First-principles data

HSE06 ΔSCF on r2SCAN+rVV10 geometries predicts that an O atom (in C5H7O2; bonded to C, and to Si of the surface; accepting an H bond from N; one of 2 alike) of reacted acetylacetone (enol) (split into C5H7O2 (on N and Si) and H (on N)) on bare (0001) β-Si₃N₄ (coverage 0.67 per nm²) (remark: its lab check passed, but had no case like this; the surface is metastable, as it has a lower form; other products may be lower) has a core-level O 1s binding energy (from the vacuum level of the adsorbate-free surface, calibrated to one measured line) of 537.19 eV. PBEsol on rescaled r2SCAN geometries predicts that a free-standing [111] NW (diameter 0.81 nm) of cubic RuAl (Pm3̄m, cubic) (20 atoms per repeat, as Al10Ru10, 300 K, current along the wire) (remark: not checked against measurements; functionals differ widely on its moments) has a ballistic conductance of 3.08 G₀, a ballistic conductance per cross-sectional area of 0.467 ×10¹⁵ S/m², a ratio to the bulk's ballistic conductance per area of 0.335 and a ratio to the bulk's conductivity (at the same constant relaxation time) of 0.106.